Compound, Case, Theory, Remark, Result
rutile-phase TiO2 containing 2 Al in place of Ti and 1 vacant O site per 8 formula units, "epitaxial (110) film at a biaxial strain of 0%, most stable of the arrangements tested, Cm phase, in the ideal rutile frame with a ≤ b", PBEsol on r2SCAN+rVV10 geometries, not checked against measurements, site-averaged aa component of the O Born effective charge tensor -2.54 e; average Z*bb(O) -2.54 e; average dynamical effective charge of oxygen in the c direction -3.02 e
Zr-substituted rutile TiO2 (4 Zr_Ti per 8-f.u. cell), "single SQS, zero stress, space group Cm, ideal rutile axes with a ≤ b", PBEsol on r2SCAN+rVV10 geometries, not checked against measurements; its symmetry isn't settled, site-averaged aa component of the O Born effective charge tensor -2.88 e; average Z*bb(O) -2.88 e; average dynamical effective charge of oxygen in the c direction -3.44 e
Ge-substituted rutile TiO2 (3 Ge_Ti per 8-f.u. cell), "one quasi-random cell, stress-free, space group C2/m, the ideal rutile cell's axes a ≤ b", PBEsol on r2SCAN+rVV10 geometries, not checked against measurements, site-averaged aa component of the O Born effective charge tensor -2.68 e; average Z*bb(O) -2.68 e; average dynamical effective charge of oxygen in the c direction -3.11 e
Hf-substituted rutile TiO2 (5 Hf_Ti per 8-f.u. cell), "single quasirandom supercell relaxed to zero stress, Imm2, referred to the ideal rutile cell with a ≤ b", PBEsol on r2SCAN+rVV10 geometries, not checked against measurements, site-averaged aa component of the O Born effective charge tensor -2.76 e; average Z*bb(O) -2.76 e; average dynamical effective charge of oxygen in the c direction -3.32 e
"(La + Cl)-doped rutile TiO2 (8-f.u. cell, 2 Ti replaced with La, 2 O replaced with Cl)", "minimum-energy configuration among those examined, no residual stress, sp. gr. P1, rutile parent-cell axes (a ≤ b)", PBEsol on r2SCAN+rVV10 geometries, not checked against measurements; the rutile cell is probably only metastable; the rutile cell is partly reconstructed, site-averaged aa component of the O Born effective charge tensor -2.61 e; average Z*bb(O) -2.61 e; average dynamical effective charge of oxygen in the c direction -2.89 e; site-averaged aa component of the Cl Born effective charge tensor -1.18 e; average Z*bb(Cl) -1.18 e; average dynamical effective charge of chlorine in the c direction -1.57 e
rutile TiO2 with 2 Al for Ti and 2 interstitial H in 8 formula units, "lowest arrangement found, stress-free, space group P1, the ideal rutile cell's axes a ≤ b", PBEsol on r2SCAN+rVV10 geometries, not checked against measurements, site-averaged aa component of the O Born effective charge tensor -2.51 e; average Z*bb(O) -2.56 e; average dynamical effective charge of oxygen in the c direction -3.01 e; site-averaged aa component of the H Born effective charge tensor 0.84 e; average Z*bb(H) 0.60 e; average dynamical effective charge of hydrogen in the c direction 0.41 e
Ca-doped rock-salt MgO (2 Ca replacing Mg in 16 formula units), "one quasi-random cell, stress-free, space group Fmmm, pseudocubic axes a ≤ b ≤ c", PBEsol on r2SCAN+rVV10 geometries, not checked against measurements, site-averaged aa component of the O Born effective charge tensor -2.03 e; average Z*bb(O) -2.03 e; average dynamical effective charge of oxygen in the c direction -2.03 e
rutile-phase TiO2 containing 2 In in place of Ti and 1 vacant O site per 8 formula units, "zero-stress geometry, most favorable configuration found, SG Imm2, directions from the ideal rutile cell, a ≤ b", PBEsol on r2SCAN+rVV10 geometries, not checked against measurements, site-averaged aa component of the O Born effective charge tensor -2.61 e; average Z*bb(O) -2.61 e; average dynamical effective charge of oxygen in the c direction -2.94 e
"(P + N)-doped rutile TiO2 (8-f.u. cell, 2 Ti replaced with P, 2 O replaced with N)", "minimum-energy configuration among those examined, no residual stress, sp. gr. C2, rutile parent-cell axes (a ≤ b)", PBEsol on r2SCAN+rVV10 geometries, not checked against measurements; the rutile cell is partly reconstructed, site-averaged aa component of the O Born effective charge tensor -2.26 e; average Z*bb(O) -2.26 e; average dynamical effective charge of oxygen in the c direction -3.19 e; site-averaged aa component of the N Born effective charge tensor -2.86 e; average Z*bb(N) -2.86 e; average dynamical effective charge of nitrogen in the c direction -2.95 e
"(Al, Cl) co-doped anatase TiO2 (1 Al_Ti + 1 Cl_O in 8 f.u.)", "relaxed to zero stress, lowest-energy configuration sampled, SG P1, axes as in ideal anatase, a ≤ b", PBEsol on r2SCAN+rVV10 geometries, not checked against measurements, site-averaged aa component of the O Born effective charge tensor -3.13 e; average Z*bb(O) -2.72 e; average dynamical effective charge of oxygen in the c direction -2.69 e; site-averaged aa component of the Cl Born effective charge tensor -0.35 e; average Z*bb(Cl) -1.72 e; average dynamical effective charge of chlorine in the c direction -1.26 e
rutile TiO2 with 1 Al for Ti and 1 interstitial H in 8 formula units, "lowest arrangement found, (110) film clamped to the lattice of IrO2, space group P1, the ideal rutile cell's axes a ≤ b", PBEsol on r2SCAN+rVV10 geometries, not checked against measurements, site-averaged aa component of the O Born effective charge tensor -2.82 e; average Z*bb(O) -2.87 e; average dynamical effective charge of oxygen in the c direction -2.96 e; site-averaged aa component of the H Born effective charge tensor 0.70 e; average Z*bb(H) 0.60 e; average dynamical effective charge of hydrogen in the c direction 0.47 e
rutile TiO2–SiO2 with (001) superlattice ordering, "2 + 1 cation planes per period, relaxed to zero stress, P21/c, axes of the ideal rutile cell chosen so that a ≤ b", PBEsol on r2SCAN+rVV10 geometries, not checked against measurements, site-averaged aa component of the O Born effective charge tensor -2.68 e; average Z*bb(O) -2.69 e; average dynamical effective charge of oxygen in the c direction -3.13 e